Computed values

titanium selenide TiSe2, 2D form, biaxially strained in plane by -3% by r²SCAN → work function 5.39 eV
TiSSe, 2D form by GGA-PBEsol → work function 5.58 eV